rutile (TiO2), point defect Al_i | r2SCAN with HSE06 band edges (remark: a lower state may be missing; a further charge may be stable) | maximum stable charge state 3 e | lowest stable charge state 1 e
HfO2 (Pca21), interstitial As | r2SCAN with HSE06 band edges (remark: a lower state may be missing) | maximum stable charge state 5 e